{"formula": "h-BN", "sg": "P63/mmc", "case": "self-trapped hole", "xc": "r2SCAN+rVV10", "remark": "The perfect crystal gains by a distortion that a defect or a carrier set off in another calculation, so it is probably unstable at 0 K, and these numbers are for the undistorted form; no self-trapped carrier was found", "polaron stabilization energy [eV]": 0.00}